We ran vdW-DF2 on BF3 on clean Ta(110) (non-dissociative adsorption, θ = 0.81 nm⁻²) and found that its shortest F(adsorbate)-Ta(surface) bond length is 2.26 Å.